DFT results

Na2Tl7 [#162] by DFT-r2SCAN → electric field gradient Vzz at Na -0.19 ×10²¹ V/m², Na-site field-gradient asymmetry parameter 0.00, absolute value of eQV_zz/h at the sodium nucleus 0.471 MHz, highest NQR transition frequency for Na 0.235 MHz
TlYBeF6 [#11] by DFT-r2SCAN → electric field gradient Vzz at Tl 2.64 ×10²¹ V/m², Tl-site field-gradient asymmetry parameter 0.64, electric field gradient Vzz at Y 3.58 ×10²¹ V/m², Y-site field-gradient asymmetry parameter 0.64, electric field gradient Vzz at Be -0.07 ×10²¹ V/m², Be-site field-gradient asymmetry parameter 0.74